c-silicon, pair made of substitutional S and substitutional Pt, net spin 1 μB at charge +1 and 2 μB at charge 0; HSE06 hybrid DFT (remark: the spin is unsure; such values missed their lab check); relaxation energy (charge +1, from the geometry of charge 0): 0.12 eV; Huang Rhys factor (charge +1, from the geometry of charge 0): 5.7; effective phonon energy (charge +1, along the +1/0 configuration coordinate): 22 meV; relaxation energy (charge 0, from the geometry of charge +1): 0.12 eV; Huang Rhys factor (charge 0, from the geometry of charge +1): 5.6; effective phonon energy (charge 0, along the +1/0 configuration coordinate): 21 meV
sapphire (alumina), pair made of a H interstitial defect and F on the O site, net spin 1 μB at charge +1 and 0 μB at charge 0; DD-r2SCAN (remark: one charge is never the lowest (negative U); such values missed their lab check); relaxation energy (charge +1, from the geometry of charge 0): 3.26 eV; relaxation energy (charge 0, from the geometry of charge +1): 2.87 eV
wurtzite AlN (P63mc), As on Al's site, net spin 1 μB at charge -1 and 0 μB at charge -2; DD-r2SCAN (remark: one charge is never the lowest (negative U); such values missed their lab check); relaxation energy (charge -1, from the geometry of charge -2): 0.96 eV; Huang Rhys factor (charge -1, from the geometry of charge -2): 19; effective phonon energy (charge -1, along the -1/-2 configuration coordinate): 45 meV; relaxation energy (charge -2, from the geometry of charge -1): 1.06 eV; Huang Rhys factor (charge -2, from the geometry of charge -1): 21; effective phonon energy (charge -2, along the -1/-2 configuration coordinate): 45 meV
cubic yttrium oxide (Ia-3), Ge on the Y site, on the Y site with 6 O neighbours at a mean 2.28 Å, net spin 0 μB at charge -1 and 1 μB at charge -2, in a metastable form at charge -1; r2SCAN meta-GGA (remark: such values missed their lab check); relaxation energy (charge -1, from the geometry of charge -2): 1.46 eV